DFT results

GAM predicts that Ba$_4$PSi (P4/mmm, No. 123) has an electronic DOS in a window of about ±0.2 eV centered on the Fermi energy of 0.649 states/eV per atom.
r2SCAN+rVV10 predicts that AuGeP$_3$Si (Cm, No. 8) has an electronic DOS in a window of about ±0.2 eV centered on the Fermi energy of 0.094 states/eV per atom.
r2SCAN+SOC predicts that AuGaMgY (F$\bar{4}$3m, No. 216) (-1% uniaxial strain along [110]) (remark: doubtful) has an electronic DOS in a window of about ±0.2 eV centered on the Fermi energy of 0.316 states/eV per atom and a mean Fermi speed of 8.655 10⁵ m/s.
r2SCAN predicts that AgPdTi$_2$ (Fm$\bar{3}$m, No. 225) (on the lattice of Sc2PdAg) has an electronic DOS in a window of about ±0.2 eV centered on the Fermi energy of 0.942 states/eV per atom, a mean Fermi speed of 3.331 10⁵ m/s, a spin polarization near the Fermi level of 24.65 % and a maximum local spin moment of 0.980 μB.
HSE06 gives Ir2CuAl4 (R-3m) (+1.5% shear strain between [1-100] and [11-20]) an electronic DOS in a window of about ±0.2 eV centered on the Fermi energy of 0.176 states/eV per atom, a ΔE vs. the undeformed cell of 0.946 meV/atom and a shear stress component of 1.354 GPa.
HSE06 gives Pd2PtAu (P4/mmm) an electronic DOS in a window of about ±0.2 eV centered on the Fermi energy of 0.966 states/eV per atom, a mean Fermi speed of 3.793 10⁵ m/s, an elastic constant C$_{11}$ of 261.2 GPa, an elastic constant C$_{12}$ of 130.0 GPa, an elastic constant C$_{13}$ of 173.2 GPa and an elastic constant C$_{33}$ of 226.6 GPa.
HSE06 predicts that LaSc5Al4 (P4/mmm) has an electronic DOS in a window of about ±0.2 eV centered on the Fermi energy of 0.432 states/eV per atom.
rVV10 predicts that NbSe$_4$Ti (P2/m, No. 10) (-2% biaxial strain in the (001) plane) has an electronic DOS in a window of about ±0.2 eV centered on the Fermi energy of 0.512 states/eV per atom, a ΔE vs. the undeformed cell of 7.889 meV/atom and a mean biaxial stress (tension positive) of -2.962 GPa.